Pa₃CeCs₃Se₈ in R-3m by r²SCAN+rVV10 → sizes of spin moments (with spin-orbit coupling, Ce) 1.06 μB, sizes of spin moments (with spin-orbit coupling, Pa) 1.15 μB, net spin moment (with spin-orbit coupling) 5.76 μB per formula unit